compound & symmetry & system & theory & volume [Å³/atom] \\
\hline
GeBiSbTe4 & C2/m, monoclinic & (001) biaxial strain, ε = -2.4% & MACE-MPA-0 (machine-learned potential) & 31 \\